{"formula": "otherwise Cl-covered Si(001)-2×1", "case": "reaction SbH3(g) → SbH2* + H* (dissociative adsorption) at the two atoms of one dimer (bare Si and bare Si), 2.36 nm² cell", "xc": "r2SCAN+rVV10", "zero-point correction to the activation barrier (from the adsorbed state) [eV]": -0.07, "zero-point correction to the transition-state energy (relative to the separated reactants) [eV]": 0.00, "zero-point correction to the adsorption energy before reaction [eV]": 0.07, "zero-point correction to the reaction energy (from the separated reactants to the product) [eV]": 0.09}